DFT results

one V atom on free-standing monolayer 1H-WS2 with two S vacancies, one in each face and as close as they can be by r2SCAN+rVV10 (remark: not checked against measurements) → through-sheet diffusion barrier from where the atom lands 3.28 eV
antipolar orthorhombic (Pbca) HfO<sub>2</sub> doped with 9.38 cat.% Ba, charge-compensated by oxygen vacancies on 4.69% of the O sites, unstressed, disorder represented by a single Hf<sub>29</sub>Ba<sub>3</sub>O<sub>61</sub> quasirandom cell by r²SCAN (remark: not checked against measurements; a more distorted form of the stress-free polar phase is lower) → relative energy (polar Pca2_1 phase = 0) -39.5 meV per formula unit
vacuum-separated Hf<sub>0.5</sub>Zr<sub>0.5</sub>O<sub>2</sub> (110) slab containing 6 cation planes and constructed from the tetragonal structure (space group P42/nmc), indexed on a 3.6 × 3.6 × 5.2 Å cell, Hf and Zr in alternate planes, 1×2 cell, bare, held to its symmetry by HSE06 on r2SCAN+rVV10 geometries (remark: not checked against measurements; keeps its phase only while its symmetry is held) → surface formation energy (mean of both faces) 1.7 J/m², energy measured from that of the bulk P21/c monoclinic structure 585.8 meV per cation, unsigned vacuum potential jump ΔV<sub>vac</sub> between opposite faces 0.00 eV
single Pt adatom on clean TiN(100), unreacted with the surface by r2SCAN+rVV10 (remark: this method missed its lab check) → adsorption energy relative to the isolated gas-phase atom (positive = exothermic) 4.30 eV